formula	symmetry	functional	remark	energy relative to the composition-weighted average of BaSiO3 and BaGeO3 in their R-3m forms [meV per atom]
rhombohedral Ba3Si2GeO9	R-3m	rigid-ion Morse (force field)	doubtful: the cell and its end members may not have kept one structure	30.61